{"compound": "amorphous form of Ga2O3", "system": "O atom (neighbours Ga at 1.86 Å (which has 4 O), Ga at 1.88 Å (4 O), Ga at 1.92 Å (2 O); 2.72 Å from the defect) at an O vacancy with one H 2.1 Å away (charge 0; as H on metal; the missing O was bonded to 2 Ga; the metals nearest to the vacant site are Ga at 1.2 Å, Ga at 2.2 Å, Ga at 3.2 Å, Ga at 3.5 Å and Ga at 3.5 Å)", "method": "LAK on r2SCAN geometries", "remark": "not checked against measurements; a learned potential made the glass; this form is never the stable one in HSE06", "¹⁷O a_iso [MHz]": -53.0, "principal value of A(¹⁷O) with the smallest magnitude [MHz]": -47.4, "principal ¹⁷O HFCC (middle in magnitude) [MHz]": -47.7, "¹⁷O hyperfine coupling A_zz (largest-magnitude principal value) [MHz]": -64.0}